Computed values

| Formula | Case | Method | Remark | Result |
|---|---|---|---|---|
| SiO₂/Si(111) interface | O atom (bonded to 2 Si at 1.63 to 1.66 Å with an angle of 137°; 3.3 Å from the defect's centre; 0.8 Å into the amorphous SiO2 from the interface) at interstitial H (charge 0; spin moment 1 μB; 2.0 Å into the amorphous SiO2 from the interface) in a stack | HSE06 ΔSCF | atoms' shifts narrowly missed their lab check; one small model of the interface; the mean of any spin-split line; a bond of the stack has broken | EB − ⟨EB⟩ for O 1s (average taken inside the amorphous SiO₂ without the defect) -1.10 eV |
| amorphous In-Ga oxide (In:Ga = 1:1) | O atom (of a hydroxyl; neighbours In at 2.18 Å (which has 5 O), In at 2.18 Å (6 O), In at 2.39 Å (6 O); H at 0.976 Å; 0.98 Å from the defect) at interstitial H (charge +1; as a hydroxyl; nearest metals In at 2.5 Å, In at 2.6 Å, In at 2.7 Å, Ga at 2.8 Å and Ga at 2.8 Å) | r2SCAN ΔSCF | a learned potential made the glass; includes a lasting rearrangement of the glass; without the cell's charged background, about 0.2 eV higher per unit of positive charge | O 1s core-level binding energy shift relative to the O average in the defect-free film 1.68 eV |
| amorphous In-Ga-Zn oxide (In:Ga:Zn = 5:1:6) | O atom (neighbours Ga at 1.84 Å (which has 4 O), Zn at 2.01 Å (4 O), In at 2.11 Å (5 O); 3.6 Å from the defect) at an O vacancy holding one H (charge -1; as H on metal; the missing O was bonded to 4 Zn; nearest metals Zn at 1.8 Å, Zn at 1.9 Å, Zn at 2.1 Å, Zn at 2.1 Å and Ga at 3.5 Å) | HSE06 ΔSCF on r2SCAN geometries | not checked against measurements; a learned potential made the glass; it may ionize in a larger cell; metals trap two of the electrons, and in HSE06 such forms are almost never as stable as charge +1; without the cell's charged background, about 0.2 eV higher per unit of positive charge | O 1s core-level binding energy shift relative to the O average in the defect-free film 0.25 eV |
| a-GaZnO (Ga:Zn = 1:2) | random atom, no defects introduced | r2SCAN ΔSCF | not checked against measurements; a learned potential made the glass | O 1s BE shift vs. the defect-free film's O mean (highest of 56 sites) 1.04 eV; site-to-site variation (1σ) in the O 1s core-level shift across 56 sites 0.42 eV; O 1s core-level shift (CLS) from the mean O 1s binding energy of the defect-free film, averaged over the 12 sites with 2 Ga and 1 Zn nearest neighbours 0.09 eV; O 1s core-level shift (CLS) from the mean O 1s binding energy of the defect-free film, averaged over the 5 sites with 2 Ga and 2 Zn nearest neighbours 0.27 eV; O 1s core-level shift (CLS) from the mean O 1s binding energy of the defect-free film, averaged over the 11 sites with 1 Ga and 2 Zn nearest neighbours -0.33 eV; O 1s core-level shift (CLS) from the mean O 1s binding energy of the defect-free film, averaged over the 18 sites with 1 Ga and 3 Zn nearest neighbours 0.15 eV |